{"formula": "Au3Sn2Bi3", "sg": "Cmcm", "xc": "r2SCAN+rVV10", "absorption cross section per particle volume (C_abs/V) for a small sphere immersed in water, 400 to 700 nm [μm²/μm³]": 9.5, "absorption cross section per particle volume (C_abs/V) for a small sphere immersed in water, 700 to 1350 nm [μm²/μm³]": 2.5}
{"formula": "Ti4NbN5", "sg": "C2/m", "xc": "HSE06 hybrid DFT", "calculated band gap [eV]": 0.00}
{"formula": "LiNp2I8", "sg": "P-1", "case": "237Np nuclear gamma resonance (NGR) spectrum", "xc": "r2SCAN+rVV10", "isomer shift (IS) at the Np site relative to NpAl2 [mm/s]": 13}
{"formula": "Sr2RhIr3Ge4", "sg": "P-4m2", "xc": "r2SCAN meta-GGA", "product of resistivity and electron mean free path along the least favourable axis [×10⁻¹⁶ Ω m²]": 70.9}
{"formula": "CsHf2Br9", "sg": "P2/c", "xc": "r2SCAN+rVV10", "energy above the ground-state hull [meV atom⁻¹]": 0.0, "cohesive energy of the solid [eV/atom]": 3.99, "mass density [g/cm³]": 5.06, "formation energy with SOC [eV/atom]": -1.700}
{"formula": "FeHP2O7", "sg": "P2_1/c", "xc": "r2SCAN+U", "3d orbital population per Fe atom (occupied states)": 5.6, "occupied Fe 3d band centre relative to the VBM [eV]": -5.72, "1s orbital population per H atom (occupied states)": 0.4, "occupied H 1s band centre relative to the VBM [eV]": -7.68, "3p orbital population per P atom (occupied states)": 1.1, "occupied P 3p band centre relative to the VBM [eV]": -5.47}
{"formula": "C4H6N4O7", "sg": "P-1", "xc": "r2SCAN+rVV10", "average C Bader charge [e]": 0.56, "average H Bader charge [e]": 0.22, "average O Bader charge [e]": -0.54, "average N Bader charge [e]": 0.06}
{"formula": "Ni7Pd", "sg": "P-6m2", "xc": "r2SCAN meta-GGA", "E_form [eV/atom]": 0.08}
{"formula": "Rb2PmSmTe4", "sg": "P2/m", "xc": "HSE06 hybrid DFT", "remark": "4f levels left out", "calculated band gap [eV]": 1.90}
{"formula": "Sr2Pd2Al", "sg": "Fdd2", "xc": "r2SCAN meta-GGA", "shear modulus G [GPa]": 24.2, "tensile modulus [GPa]": 63.2, "Poisson's ratio": 0.31, "mass density [g/cm³]": 5.59, "bulk modulus B [GPa]": 53.7, "A_U": 0.16}
{"formula": "V2IrC", "sg": "R3m", "xc": "r2SCAN meta-GGA", "ħω_p (intraband, unscreened) [eV]": 4.05, "lowest bare plasma energy over all polarisations [eV]": 2.65, "lowest plasmon energy [eV]": 12.84, "negative of the ratio of the real to the imaginary part of the permittivity at 633 nm": 0.15, "opaque-surface solar absorptance α_sol [%]": 35, "daylight transmission at 10 nm thickness [%]": 12}
{"formula": "InGa2AlSe6", "sg": "C2/c", "xc": "r2SCAN+rVV10", "3p orbital population per Al atom (occupied states)": 1.7, "4p orbital population per Se atom (occupied states)": 4.5, "occupied Se 4p band centre relative to the VBM [eV]": -2.72}